Calculated properties

monoclinic Nb2As3P [#8], (010) facet, 5.0 Å thin film
functional: optB86b-vdW
remark: doubtful: it includes the strain energy of another functional's geometry
surface formation energy: 1.88 J m-2